Calculated properties

We ran DFT (PBEsol) on SrCa3Rh (P-1, No. 2) and found that its ΔH_f is -0.19 eV/atom.